Computed values

[rev-vdW-DF2] cadmium zinc telluride (CdZnTe2) in No. 156: computed electronic band gap = 0.44 eV
[optB86b-vdW] Al2PAs in P-4m2, +1.2% biaxial strain in the (001) plane: volume = 22.2 Å³/atom